Crystal  Space group  Case  Method  Remark  Result
B2 LiHg  -  DFT-r2SCAN optimised crystal structure  r2SCAN + Boltzmann transport with a constant mean free path  this method missed its lab check  weak-field ordinary Hall coefficient at 295 K -0.641 ×10⁻¹⁰ m³/C
HfMoP  P-62m, hexagonal  DFT-r2SCAN optimised crystal structure  LAK + Boltzmann transport with a constant relaxation time  the same calculation in r2SCAN missed its lab check on Hall coefficients for a constant mean free path; the mean Hall coefficient's sign depends on the scattering that is assumed; so anisotropic that a polycrystal's value can lie far from the mean  low-field Hall coefficient R0 for H ∥ a at T = 295 K 1.99 ×10⁻¹⁰ m³/C; weak-field ordinary Hall constant at 295 K for a c-axis field (positive if hole-like) -10.4 ×10⁻¹⁰ m³/C; low-field ordinary Hall constant at 295 K, averaged over field directions (positive if hole-like) -2.15 ×10⁻¹⁰ m³/C
Cu2Cd Laves phase  P63/mmc, hexagonal  DFT-r2SCAN optimised crystal structure  PBEsol + Boltzmann transport with a constant relaxation time  the same calculation in r2SCAN missed its lab check on Hall coefficients for a constant mean free path  low-field Hall coefficient R0 for H ∥ a at T = 295 K -2.11 ×10⁻¹⁰ m³/C; weak-field ordinary Hall constant at 295 K for a c-axis field (positive if hole-like) -1.68 ×10⁻¹⁰ m³/C; low-field ordinary Hall constant at 295 K, averaged over field directions (positive if hole-like) -1.97 ×10⁻¹⁰ m³/C
La3Sn5  Cmcm, orthorhombic  after r2SCAN structural relaxation, unit cell with b < a < c  r2SCAN + Boltzmann transport with a constant mean free path  this method missed its lab check  low-field Hall coefficient R0 for H ∥ a at T = 295 K -5.56 ×10⁻¹⁰ m³/C; weak-field ordinary Hall coefficient at 295 K with the magnetic field along the b axis -9.56 ×10⁻¹⁰ m³/C; weak-field ordinary Hall constant at 295 K for a c-axis field (positive if hole-like) -1.91 ×10⁻¹⁰ m³/C; low-field ordinary Hall constant at 295 K, averaged over field directions (positive if hole-like) -5.68 ×10⁻¹⁰ m³/C
C14 Laves phase Li2Ca  -  DFT-r2SCAN optimised crystal structure  r2SCAN + Boltzmann transport with a constant relaxation time  this method missed its lab check on Hall coefficients for a constant mean free path; a component's sign depends on the scattering that is assumed  low-field Hall coefficient R0 for H ∥ a at T = 295 K -2.70 ×10⁻¹⁰ m³/C; weak-field ordinary Hall constant at 295 K for a c-axis field (positive if hole-like) -2.71 ×10⁻¹⁰ m³/C; low-field ordinary Hall constant at 295 K, averaged over field directions (positive if hole-like) -2.70 ×10⁻¹⁰ m³/C
Lu3SnC  Pm-3m, cubic  DFT-r2SCAN optimised crystal structure  HSE06 + Boltzmann transport with a constant mean free path  the same calculation in r2SCAN missed its lab check  weak-field ordinary Hall coefficient at 295 K -6.81 ×10⁻¹⁰ m³/C
C14 Laves phase CsNa2  P63/mmc  r2SCAN structure  r2SCAN + Boltzmann transport with a constant mean free path  this method missed its lab check  low-field Hall coefficient R0 for H ∥ a at T = 295 K -9.59 ×10⁻¹⁰ m³/C; weak-field ordinary Hall constant at 295 K for a c-axis field (positive if hole-like) -0.012 ×10⁻¹⁰ m³/C; low-field ordinary Hall constant at 295 K, averaged over field directions (positive if hole-like) -6.40 ×10⁻¹⁰ m³/C
trigonal PtBi2  P31m, trigonal  DFT-r2SCAN optimised crystal structure  r2SCAN + Boltzmann transport with a constant relaxation time  this method missed its lab check on Hall coefficients for a constant mean free path; without dispersion, so weakly bound layers or chains may lie too far apart  low-field Hall coefficient R0 for H ∥ a at T = 295 K 2.94 ×10⁻¹⁰ m³/C; weak-field ordinary Hall constant at 295 K for a c-axis field (positive if hole-like) 7.42 ×10⁻¹⁰ m³/C; low-field ordinary Hall constant at 295 K, averaged over field directions (positive if hole-like) 4.43 ×10⁻¹⁰ m³/C
ZrIrSn  P-62c, hexagonal  DFT-r2SCAN optimised crystal structure  r2SCAN+SOC + Boltzmann transport with a constant mean free path  the same calculation in r2SCAN missed its lab check; so anisotropic that a polycrystal's value can lie far from the mean  low-field Hall coefficient R0 for H ∥ a at T = 295 K -6.50 ×10⁻¹⁰ m³/C; weak-field ordinary Hall constant at 295 K for a c-axis field (positive if hole-like) -10.3 ×10⁻¹⁰ m³/C; low-field ordinary Hall constant at 295 K, averaged over field directions (positive if hole-like) -7.77 ×10⁻¹⁰ m³/C
TiPdGe  P-62m  r2SCAN structure  r2SCAN+SOC + Boltzmann transport with a constant mean free path  the same calculation in r2SCAN missed its lab check; the mean Hall coefficient's sign depends on the scattering that is assumed  low-field Hall coefficient R0 for H ∥ a at T = 295 K -4.50 ×10⁻¹⁰ m³/C; weak-field ordinary Hall constant at 295 K for a c-axis field (positive if hole-like) 2.95 ×10⁻¹⁰ m³/C; low-field ordinary Hall constant at 295 K, averaged over field directions (positive if hole-like) -2.02 ×10⁻¹⁰ m³/C
ScAlGe  Cmcm, orthorhombic  r2SCAN-optimized geometry with lattice parameters a < c < b  HSE06 + Boltzmann transport with a constant relaxation time  the same calculation in r2SCAN missed its lab check on Hall coefficients for a constant mean free path; a component's sign depends on the scattering that is assumed  low-field Hall coefficient R0 for H ∥ a at T = 295 K -0.265 ×10⁻¹⁰ m³/C; weak-field ordinary Hall coefficient at 295 K with the magnetic field along the b axis -3.08 ×10⁻¹⁰ m³/C; weak-field ordinary Hall constant at 295 K for a c-axis field (positive if hole-like) 6.14 ×10⁻¹⁰ m³/C; low-field ordinary Hall constant at 295 K, averaged over field directions (positive if hole-like) 0.931 ×10⁻¹⁰ m³/C
NiAs-type RhBi  -  DFT-r2SCAN optimised crystal structure  r2SCAN+SOC + Boltzmann transport with a constant relaxation time  the same calculation in r2SCAN missed its lab check on Hall coefficients for a constant mean free path; the lattice has imaginary phonons at 295 K in one or more functionals; the mean Hall coefficient's sign depends on the scattering that is assumed  low-field Hall coefficient R0 for H ∥ a at T = 295 K 0.706 ×10⁻¹⁰ m³/C; weak-field ordinary Hall constant at 295 K for a c-axis field (positive if hole-like) -0.050 ×10⁻¹⁰ m³/C; low-field ordinary Hall constant at 295 K, averaged over field directions (positive if hole-like) 0.454 ×10⁻¹⁰ m³/C
NiRhP  P-62m, hexagonal  DFT-r2SCAN optimised crystal structure  HSE06 + Boltzmann transport with a constant mean free path  the same calculation in r2SCAN missed its lab check; the mean Hall coefficient's sign depends on the scattering that is assumed  low-field Hall coefficient R0 for H ∥ a at T = 295 K 6.41 ×10⁻¹⁰ m³/C; weak-field ordinary Hall constant at 295 K for a c-axis field (positive if hole-like) 0.066 ×10⁻¹⁰ m³/C; low-field ordinary Hall constant at 295 K, averaged over field directions (positive if hole-like) 4.30 ×10⁻¹⁰ m³/C
NbS  P-6m2, hexagonal  DFT-r2SCAN optimised crystal structure  r2SCAN + Boltzmann transport with a constant relaxation time  this method missed its lab check on Hall coefficients for a constant mean free path  low-field Hall coefficient R0 for H ∥ a at T = 295 K -0.780 ×10⁻¹⁰ m³/C; weak-field ordinary Hall constant at 295 K for a c-axis field (positive if hole-like) -2.06 ×10⁻¹⁰ m³/C; low-field ordinary Hall constant at 295 K, averaged over field directions (positive if hole-like) -1.21 ×10⁻¹⁰ m³/C
RhSn2  I4/mcm, tetragonal  DFT-r2SCAN optimised crystal structure  HSE06 + Boltzmann transport with a constant mean free path  the same calculation in r2SCAN missed its lab check  low-field Hall coefficient R0 for H ∥ a at T = 295 K 2.52 ×10⁻¹⁰ m³/C; weak-field ordinary Hall constant at 295 K for a c-axis field (positive if hole-like) 0.965 ×10⁻¹⁰ m³/C; low-field ordinary Hall constant at 295 K, averaged over field directions (positive if hole-like) 2.00 ×10⁻¹⁰ m³/C
Zr2CS MAX phase  -  DFT-r2SCAN optimised crystal structure  r2SCAN+SOC + Boltzmann transport with a constant relaxation time  the same calculation in r2SCAN missed its lab check on Hall coefficients for a constant mean free path; so anisotropic that a polycrystal's value can lie far from the mean  low-field Hall coefficient R0 for H ∥ a at T = 295 K -24.9 ×10⁻¹⁰ m³/C; weak-field ordinary Hall constant at 295 K for a c-axis field (positive if hole-like) -8.88 ×10⁻¹⁰ m³/C; low-field ordinary Hall constant at 295 K, averaged over field directions (positive if hole-like) -19.6 ×10⁻¹⁰ m³/C